Simulation summary

Calculations on Ca3SnTe4 in Pm-3m with LDA (remark: doubtful) yield a mixing enthalpy with respect to Fm-3m SnTe and Fm-3m CaTe of 19.88 meV atom⁻¹.